| crystal | space group | theory | result |
|---|---|---|---|
| MgRhSi2 | P21/m | PBEsol | enthalpy of formation -0.52 eV/atom |
| Hf4WS4Se6 | P3m1, trigonal | r2SCAN+rVV10 | atomic volume 23.1 Å³ per atom |